DFT results

1. low-density amorphous InGaZnO4 (5.53 g/cm³), O atom (bonded to 3 Ga; 3.06 Å from the defect) at an O vacancy (charge 0; the missing O was bonded to 1 In, 1 Ga and 2 Zn; nearest metals In at 1.9 Å, Zn at 2.0 Å, Zn at 2.2 Å, Ga at 2.3 Å and Zn at 3.6 Å): DFT-r2SCAN (remark: not checked against measurements; a learned potential made the glass; with the core hole its sign may differ) ΔEB(O 1s, initial state) with respect to the pristine-film O average 0.37 eV, ΔEB(O 1s, initial state) with respect to the same site in the defect-free cell 0.18 eV
2. amorphous oxide with a metal composition of In:Ga:Zn = 2:1:2, O atom (bonded to 2 In and 1 Zn; 3.56 Å from the defect) at an O vacancy holding two H (charge +2; as one H on metal and a hydroxyl; the missing O was bonded to 2 In and 2 Zn; nearest metals In at 2.2 Å, In at 2.6 Å, Zn at 2.7 Å, Zn at 3.0 Å and In at 3.8 Å): DFT-r2SCAN (remark: not checked against measurements; a learned potential made the glass; the structure isn't a minimum in HSE06; without the cell's charged background, about 0.2 eV higher per unit of positive charge; with the core hole its sign may differ) ΔEB(O 1s, initial state) with respect to the pristine-film O average -0.08 eV, ΔEB(O 1s, initial state) with respect to the same site in the defect-free cell 0.09 eV
3. Ga2O3 with an amorphous structure, O atom (bonded to 3 Ga; 3.92 Å from the defect) at an O vacancy (charge 0; the missing O was bonded to 4 Ga; nearest metals Ga at 1.4 Å, Ga at 2.0 Å, Ga at 2.1 Å, Ga at 2.2 Å and Ga at 3.4 Å): DFT-r2SCAN (remark: not checked against measurements; a learned potential made the glass; with the core hole its sign may differ) ΔEB(O 1s, initial state) with respect to the pristine-film O average 0.67 eV, ΔEB(O 1s, initial state) with respect to the same site in the defect-free cell 0.15 eV
4. amorphous Ga-Zn-O with Ga:Zn = 5:1, O atom (bonded to 3 Ga; 2.42 Å from the defect) at interstitial H (charge -1; as H on metal; nearest metals Ga at 1.7 Å, Ga at 2.0 Å, Ga at 2.2 Å, Ga at 2.7 Å and Ga at 2.9 Å): DFT-r2SCAN (remark: not checked against measurements; a learned potential made the glass; usually not the lowest form at this charge; without the cell's charged background, about 0.2 eV higher per unit of positive charge; with the core hole its sign may differ) ΔEB(O 1s, initial state) with respect to the pristine-film O average -0.71 eV, ΔEB(O 1s, initial state) with respect to the same site in the defect-free cell -0.29 eV
5. In2O3 with an amorphous structure, O atom (bonded to 4 In; 3.27 Å from the defect) at an O vacancy (charge +2; the missing O was bonded to 3 In; nearest metals In at 2.5 Å, In at 2.7 Å, In at 2.8 Å, In at 2.9 Å and In at 3.6 Å): DFT-r2SCAN (remark: not checked against measurements; a learned potential made the glass; without the cell's charged background, about 0.2 eV higher per unit of positive charge; with the core hole its sign may differ) ΔEB(O 1s, initial state) with respect to the pristine-film O average 0.30 eV, ΔEB(O 1s, initial state) with respect to the same site in the defect-free cell 0.09 eV
6. amorphous oxide with a metal composition of In:Ga:Zn = 1:1:4, O atom (bonded to 1 Ga and 3 Zn; 2.92 Å from the defect) at an O vacancy holding two H (charge 0; as two H on metals; the missing O was bonded to 4 Zn; nearest metals Zn at 1.9 Å, Zn at 2.0 Å, Zn at 2.1 Å, Zn at 2.1 Å and Zn at 3.7 Å): DFT-r2SCAN (remark: not checked against measurements; a learned potential made the glass; includes a lasting rearrangement of the glass; with the core hole its sign may differ) ΔEB(O 1s, initial state) with respect to the pristine-film O average 0.12 eV, ΔEB(O 1s, initial state) with respect to the same site in the defect-free cell 0.13 eV
7. amorphous In-Ga oxide (In:Ga = 1:1), O atom (bonded to 3 In; 2.94 Å from the defect) at an O vacancy (charge 0; the missing O was bonded to 2 In and 1 Ga; nearest metals Ga at 1.7 Å, In at 1.9 Å, In at 2.0 Å, Ga at 3.7 Å and In at 3.7 Å): DFT-r2SCAN (remark: not checked against measurements; a learned potential made the glass; the structure isn't a minimum in HSE06; with the core hole its sign may differ) ΔEB(O 1s, initial state) with respect to the pristine-film O average -0.29 eV, ΔEB(O 1s, initial state) with respect to the same site in the defect-free cell 0.18 eV
8. amorphous In-Ga-Zn oxide (In:Ga:Zn = 1:2:1), O atom (bonded to 1 In and 2 Ga; 3.38 Å from the defect) at interstitial H (charge +1; as a hydroxyl; nearest metals In at 2.5 Å, Ga at 2.5 Å, In at 2.6 Å, Ga at 3.0 Å and Ga at 3.0 Å): DFT-r2SCAN (remark: not checked against measurements; a learned potential made the glass; includes a lasting rearrangement of the glass; without the cell's charged background, about 0.2 eV higher per unit of positive charge; with the core hole its sign may differ) ΔEB(O 1s, initial state) with respect to the pristine-film O average -0.57 eV, ΔEB(O 1s, initial state) with respect to the same site in the defect-free cell -0.09 eV